Computed values

C2NbSi (#186) | optB88-vdW (remark: doubtful: it includes the strain energy of another functional's geometry) | energy of formation: 0.06 eV per atom
ordered Cd0.2Mg0.8S (#160) | BLYP | energy of formation: -1.44 eV per atom